Computed values

formula, space group, case, theory, result
Fr2AsOF5, I4mm, -, PET-MAD-S 1.6 (machine-learned potential), bulk modulus 23 GPa
Ag5Au (110), P4/mmm, film thickness 8.2 Å, HSE06 hybrid DFT, calculated band gap 0.00 eV
CdO, R3m, "oxygen-site nitrogen (site 1 of 3), 1/12 substitution", r2SCAN+D3(BJ), substitution energy 4.74 eV
CoFeSn4, I422, "neutral cobalt monovacancy, supercell size: 24 atoms", r2SCAN meta-GGA, density of states within about 0.4 eV of the Fermi level 0.487 states/eV per atom; spin polarisation near the Fermi level -20.20 %; net spin moment of the cell 11.37 μB; largest spin moment on one atom 2.619 μB
C8Ge4Si3Sn, Fmm2, -, HSE06 hybrid DFT, energy of mixing from SiGeC2 and SnGeC2 in the P-4m2 structure 13.44 meV/atom
NaCaCoH6, F-43m, "(110) surface, 7.3 Å film", r2SCAN meta-GGA, surface energy 0.67 J/m2
Co8Ta3W, P3m1, "tantalum-site titanium (next to 12 Co, 1 Ta and 3 W), 1/9 substitution", r2SCAN+SOC, density of states within about 0.4 eV of the Fermi level 1.367 states/eV per atom
V2W3C2N3, P3m1, "Sb substituting for W (site 3 of 3), 1 in 12", r2SCAN+SOC, density of states within about 0.4 eV of the Fermi level 0.267 states/eV per atom